Computed values

compound, symmetry, system, theory, remark, surface energy [J/m2]
TaCo2B4 (tantalum cobalt boride), Immm, "(100) facet, 7.6 Å film", HSE06, doubtful: it includes the strain energy of another functional's geometry, 3.6
ordered Mg2Si0.25Sn0.75 (111) surface, Pm-3m, 3.8 Å film, LDA, doubtful: it includes the strain energy of another functional's geometry, 0.6
TaMo3CN, Imm2, "(100) surface, 8.5 Å film", MACE-MPA-0 (machine-learned potential), -, 2.1
La-In compound La2In, Pnma, "(010) facet, 8.3 Å film", HSE06, doubtful: it includes the strain energy of another functional's geometry, 0.8
SrGeF6, R-3m, "(11-20) surface, 10.7 Å film", HSE06, -, 0.2
Rh3Co4, R3m, "(11-20) surface, 6.5 Å film", PBEsol, -, 2.6
Nb5Al, Cmmm, "(010) surface, 13.6 Å film", HSEsol, doubtful: it includes the strain energy of another functional's geometry, 2.8
Rh-Ni compound RhNi4, I4/mmm, "(001) facet, 8.7 Å film", r2SCAN, -, 2.6
HfRhCuZn, F-43m, "(110) surface, 6.6 Å film", r2SCAN, -, 1.7
Ca-Pd compound Ca2Pd3, Cmce, "(110) facet, 7.0 Å film", r2SCAN+rVV10, -, 1.4
SrY2Ni4Ga2, C2/m, "(110) surface, 7.6 Å film", LDA, doubtful: it includes the strain energy of another functional's geometry, 1.6
HfCo4Ge6, I-42m, "(100) surface, 9.2 Å film", HSE06, doubtful: it includes the strain energy of another functional's geometry, 1.8